Simulation summary

At the DFT-r2SCAN level, Ba2 Lu1 O6 P1 (Fm-3m) shows a minimum optical phonon frequency ω_min at the Γ point (imaginary modes negative) of 140.2 1/cm, an ε_∞ (isotropic average) of 4.162, a static refractive index n(0) averaged over directions of 2.040 and an optical birefringence (extraordinary minus ordinary) of 0.000.
According to DFT (LDA), Co1 Sn2 (I4/mcm) has a D(E) averaged from about 0.4 eV below to about 0.4 eV above E_F of 0.533 states/eV per atom.
At the optPBE-vdW level, B4 Pt1 V3 (Pmmm) shows a D(E) averaged from about 0.2 eV below to about 0.2 eV above E_F of 0.843 states/eV per atom.
According to DFT-PBEsol, Mg2 O7 V2 (C2/m) (lattice fixed to that of Cd2V2O7) has a calculated E_gap of 2.66 eV.
At the HISS level, C3 Ge1 Si3 Sn1 (Amm2) (remark: without LO-TO splitting) shows a maximum zone-center phonon frequency (no LO-TO splitting) of 796 1/cm.
According to PET-OMat-S (machine-learned potential), NaCuF6 (R-3m) (at 1.5 GPa) has an average volume per atom of 12.0 A^3/atom.
At the PBEsol+D3 level, zinc-blende GaAs (F-43m) (+2% biaxial strain in the (110) plane) shows an energy difference ΔE with respect to the unstrained lattice of 8.489 meV/atom and a ⟨σ_∥⟩ (tension positive) of 2.939 GPa.
According to GW (G0W0 from HSE06), Hf1 O8 Si2 Ti1 (I-4m2) has a calculated E_gap of 5.03 eV.
At the PET-OMat-S (machine-learned potential) level, TiAl3-type Pd3In (I4/mmm) shows an average volume per atom of 16.4 A^3/atom.
According to DFT-r2SCAN, Cl6 K1 Mg1 P1 (P312) (ε_biax = +1.2% in the (10-10) plane) has an average volume per atom of 27.7 A^3/atom.
At the BLYP level, Ca1 Ge4 Ir4 Sr1 (Cmmm) shows a D(E) averaged from about 0.4 eV below to about 0.4 eV above E_F of 0.321 states/eV per atom and an enthalpy of mixing ΔH_mix from the I4/mmm end members SrIr2Ge2 and CaIr2Ge2 of 5.200 meV/atom.
According to r2SCAN+SOC, Fr1 Se2 Y1 (R-3m) (uniaxial strain ∥ [11-20]: +1.6%) has a calculated E_gap of 2.09 eV.